First-principles data

Crystal & Symmetry & Case & Theory & Remark & Result \\
\hline
CaPd$_2$As$_2$ & I4/mmm, no. 139 & on the lattice of LaPd2As2 & revTPSS & - & density of states within about 0.2 eV of the Fermi level 0.407 states/eV per atom \\
LiCuIn$_2$ & F$\bar{4}$3m, no. 216 & - & revPBE & - & density of states within about 0.2 eV of the Fermi level 0.292 states/eV per atom \\
CuSn$_2$ZnO$_4$ & P4mm, no. 99 & at 1 GPa & PBE+D3(BJ) & - & density of states within about 0.2 eV of the Fermi level 0.229 states/eV per atom \\
SnBi & I$\bar{4}$m2, no. 119 & - & WC & - & density of states within about 0.2 eV of the Fermi level 0.534 states/eV per atom; mean Fermi velocity 10.75 10⁵ m/s \\
W$_5$Co & Cmmm, no. 65 & - & DFT (PBEsol) & - & density of states within about 0.2 eV of the Fermi level 0.907 states/eV per atom; spin polarisation near the Fermi level -18.71 %; largest spin moment on one atom 1.237 μB \\
Sr₂HfNbO₆ (strontium hafnium niobium oxide) & I4/m & - & WC & - & density of states within about 0.2 eV of the Fermi level 0.242 states/eV per atom \\
VHf2Se6 & P-3m1 & - & rev-vdW-DF2 & - & density of states within about 0.2 eV of the Fermi level 0.299 states/eV per atom; spin polarisation near the Fermi level 66.29 %; largest spin moment on one atom 1.274 μB \\
Co2NiSi6 & P-3m1 & - & DFT (PBEsol) & - & density of states within about 0.2 eV of the Fermi level 0.222 states/eV per atom \\
sodium disulfide & F$\bar{4}$3m, no. 216 & - & DFT (PBE) & - & density of states within about 0.2 eV of the Fermi level 3.014 states/eV per atom; mean Fermi velocity 1.169 10⁵ m/s; energy relative to the P63/mmc structure 757.6 meV/atom \\
Ge$_2$SbGaTe$_5$ & P3m1, no. 156 & +2% biaxial strain in the (0001) plane & TPSS & doubtful & density of states within about 0.2 eV of the Fermi level 0.210 states/eV per atom \\
niobium metal & - & at 16 GPa & DFT (PBEsol) & - & density of states within about 0.2 eV of the Fermi level 1.373 states/eV per atom; mean Fermi velocity 6.091 10⁵ m/s \\
famatinite-type Cu$_3$AsSe$_4$ & - & at 3 GPa & DFT (r2SCAN) & - & density of states within about 0.2 eV of the Fermi level 0.219 states/eV per atom \\
Ru$_4$HfTiSi$_4$ & P4/mmm, no. 123 & - & BLYP & - & density of states within about 0.2 eV of the Fermi level 0.513 states/eV per atom \\
Cu$_3$Se$_2$ & P4mm, no. 99 & on the lattice of Cu3Te2 & WC & - & density of states within about 0.2 eV of the Fermi level 0.627 states/eV per atom \\
ordered Ta$_{0.5}$Nb$_{0.5}$C & Pmm2, no. 25 & - & DFT (r2SCAN) & - & density of states within about 0.2 eV of the Fermi level 0.792 states/eV per atom \\
Ta$_2$Nb$_2$WC$_5$ & Imm2, no. 44 & - & DFT (PBE) & - & density of states within about 0.2 eV of the Fermi level 0.395 states/eV per atom \\
Au$_2$AlSn & P$\bar{6}$m2, no. 187 & -0.75% uniaxial strain along [0001] & SCAN & - & density of states within about 0.2 eV of the Fermi level 0.266 states/eV per atom; mean Fermi velocity 11.42 10⁵ m/s; energy relative to the unstrained cell 0.638 meV/atom; uniaxial stress, positive in tension -1.160 GPa \\
NiTi austenite & - & - & DFT (LDA) & - & density of states within about 0.2 eV of the Fermi level 1.318 states/eV per atom; mean Fermi velocity 3.592 10⁵ m/s \\
CuBiTe$_2$ & P3m1, no. 156 & - & MS2 & - & density of states within about 0.2 eV of the Fermi level 0.327 states/eV per atom \\
NbMoSe4 & - & sheet & DFT (PBE) & - & density of states within about 0.2 eV of the Fermi level 0.641 states/eV per atom \\
TiMoCN & P3m1, no. 156 & on the lattice of ZrMoCN & DFT (PBE) & - & density of states within about 0.2 eV of the Fermi level 0.566 states/eV per atom; mean Fermi velocity 2.671 10⁵ m/s \\
copper indium oxide & P3m1, no. 156 & - & PBE+D3(BJ) & - & density of states within about 0.2 eV of the Fermi level 0.440 states/eV per atom; mean Fermi velocity 1.844 10⁵ m/s \\
ZnPb & Pmma, no. 51 & - & vdW-DF-cx & - & density of states within about 0.2 eV of the Fermi level 0.422 states/eV per atom; mean Fermi velocity 10.62 10⁵ m/s \\
KLaSn$_2$Te$_6$ & P4/mmm, no. 123 & - & DFT (PBEsol) & doubtful & density of states within about 0.2 eV of the Fermi level 0.417 states/eV per atom \\